{"formula": "spinel MgTi2O4", "case": "[111] axis strained uniaxially by +1.2%", "xc": "GFN1-xTB (tight binding)", "average volume per atom [Å³/atom]": 9.3}
{"formula": "YAu2Cu3O6", "sg": "C2/m", "xc": "DFT-r2SCAN", "average volume per atom [Å³/atom]": 15.0}
{"formula": "BaLaPt", "sg": "P4/nmm", "case": "same cell size and shape as BaCaPt", "xc": "DFT-r2SCAN", "single-crystal elastic constant C11 [GPa]": 53.41, "single-crystal elastic constant C12 [GPa]": 36.70, "single-crystal elastic constant C13 [GPa]": 39.45, "single-crystal elastic constant C33 [GPa]": 58.85, "single-crystal elastic constant C44 [GPa]": -62.56}
{"formula": "Nb3Se2", "sg": "I4/mmm", "case": "(001) in-plane biaxial strain of +3%", "xc": "r2SCAN+D3(BJ)", "average volume per atom [Å³/atom]": 20.0}
{"formula": "CoNi2Pt3Al6", "sg": "Pm", "xc": "r2SCAN+rVV10", "electronic DOS in a window of about ±0.4 eV centered on the Fermi energy [states/eV per atom]": 0.440}
{"formula": "monoclinic Cu2SiS3", "xc": "r2SCAN+D3(BJ)-ATM", "average volume per atom [Å³/atom]": 17.2}
{"formula": "TiPdSi", "sg": "P-62m", "xc": "optB88-vdW", "average volume per atom [Å³/atom]": 15.0}
{"formula": "Pd6Cu2B", "sg": "Fm-3m", "xc": "DFT-r2SCAN", "a-axis lattice constant [angstrom]": 7.930, "density [g cm⁻³]": 10.34, "average distance from each atom to its closest neighbor [angstrom]": 2.204, "distance from copper to the closest atom in its first coordination shell [angstrom]": 2.804, "maximum first-shell Cu–neighbour separation r_max [angstrom]": 2.804}